DFT results

We ran vdW-DF-C09 on B12CSi [R3m, #160] (remark: doubtful: the cell and its end members may not have kept one structure) and found that its energy of mixing from B6C and B6Si in the R-3m structure is -21.53 meV/atom.